Simulation summary

RuAl1−xGax (x = 0.767) (space group Pm-3m, no. 221), random-alloy phase | r2SCAN | cell volume per atom 13.4 Å3/atom
Ag2In2SeS3 (space group C2, no. 5), H_i center | r2SCAN+rVV10 with HSE06 band edges | (+1/0) defect level above the top of the valence band 1.33 eV | (+1/0) defect level below the bottom of the conduction band 0.02 eV
K2PdSe2 (space group Immm), (011) surface, ending in K over Se, from the bulk band edges | r2SCAN+rVV10 | E_vac − E_CBM 2.63 eV
CuBSeS (space group Cc, no. 9), F_S center, at the chemical potential limit most favorable to the defect | r2SCAN with HSE06 band edges (remark: further charges may be stable) | defect formation energy with E_F halfway between the VBM and CBM 2.39 eV